r2SCAN+rVV10 gives monoclinic B₄C(010) with a cubic NbN(100) overlayer (remark: this method failed a lab check: work of separation) an ideal work of separation of 2.47 J m-2.